First-principles data

| Formula | Space group | Case | lab value | Functional | Remark | Result |
|---|---|---|---|---|---|---|
| tetragonal Cd2SbI | I-42d, No. 122 | - | - | PET-MAD-S 1.6 (machine-learned potential) | - | atomic volume 38 Å3/atom |
| orthorhombic Cu2GeS3 | Imm2, No. 44 | uniaxial [001] strain of +2.4%, laterally clamped | - | DFT-PBEsol | - | lowest optical phonon frequency at Γ (imaginary shown as negative) 70.91 cm^-1 |
| tetragonal AuPdSn | P4/nmm, No. 129 | - | - | PET-OMAD-S (machine-learned potential) | - | lowest optical phonon frequency at Γ (imaginary shown as negative) 49.57 cm^-1 |
| orthorhombic Ga6AlAsSb6 | Imm2, No. 44 | -0.5% [100] uniaxial strain | - | DFT-HSE06 | - | atomic volume 28 Å3/atom |
| SrGa4O7 | C2/c | - | - | DFT-HSE06 | - | theoretical band gap 4.4 eV |
| orthorhombic Hf2Mo | Cmcm, No. 63 | -1% [010] uniaxial strain | - | DFT-r2SCAN | - | atomic volume 20 Å3/atom |
| orthorhombic WOF3 | Cmcm, No. 63 | under biaxial strain of +0.8% in the (100) plane | - | r2SCAN+rVV10 | - | near-Fermi-level density of states (DOS, window half-width ≈ 0.2 eV) 0.756 states/eV per atom; E(ε) − E(0) 2.149 meV/atom; ⟨σ_∥⟩ (tension positive) 3.485 GPa |
| KNaCdSiS2Se2 | P1 | - | - | HISS | - | theoretical band gap 2.9 eV |
| Na2HgSiS2Se2 | Fmm2 | - | - | PET-MAD-S 1.6+D3(BJ) (machine-learned potential) | - | atomic volume 26 Å3/atom |
| tetragonal ordered Mg0.4Zn0.6O | I-4m2, No. 119 | under an applied pressure of 1.5 GPa | Mg0.4Zn0.6O (alloy, wurtzite, P63mc): optical gap = 4.35 eV (film, 298 K, approximate, excitonic absorption edge, barrier layers, optical transmittance) | r2SCAN0 | - | theoretical smallest direct gap 4.202 eV |
| orthorhombic LiMgInO3 | Imm2, No. 44 | - | - | PET-OMat-S (machine-learned potential) | without LO-TO splitting | maximum zone-center phonon frequency (no LO-TO splitting) 553 cm^-1 |
| tetragonal Ta3TiMo2 | P4/mmm, No. 123 | - | - | DFT-PBEsol | - | elastic constant C33 297.0 GPa; elastic constant C44 56.26 GPa; ħω_p (directional average) 6.076 eV; basal-plane Drude plasma energy ħω_p 6.791 eV; c-axis Drude plasma frequency 4.303 eV; orientation-averaged ρλ product 6.643 10⁻¹⁶ Ω m² |
| orthorhombic ZnZrO3 | Pnma, No. 62 | - | - | DFT-r2SCAN | without LO-TO splitting | maximum zone-center phonon frequency (no LO-TO splitting) 727 cm^-1 |
| monoclinic GeSeSO8 | Cm, No. 8 | - | - | r2SCAN+D3(BJ) | - | atomic volume 13 Å3/atom |
| trigonal La2AgIn3 | P3m1, No. 156 | - | - | PET-MAD-S 1.6 (machine-learned potential) | - | atomic volume 27 Å3/atom |
| tetragonal MgCd2Hg2Se5 | I-4m2, No. 119 | uniaxial [110] strain of -3.6%, laterally clamped | - | DFT-PBEsol | without LO-TO splitting | maximum zone-center phonon frequency (no LO-TO splitting) 305 cm^-1 |